Calculations on zinc-blende silicon carbide with LDA yield a total energy with respect to the P63mc structure (form 1) of 0.74 meV/atom.
Calculations on rock-salt ZnS in Fm-3m with PET-MAD-S 1.6 (machine-learned potential) yield a total energy with respect to the P63mc structure (form 1) of 310.2 meV/atom.